Crystal, System, Method, Remark, "Closest rhodium–oxygen distance, charge state +5 [Å]", Rhodium displacement from the lattice site in the +5 charge state [Å]
rhombohedral barium titanium oxide, Rh incorporated on the Ti sublattice (Rh_Ti), DD-RSH-CAM, this charge state isn't settled, 1.86, 0.14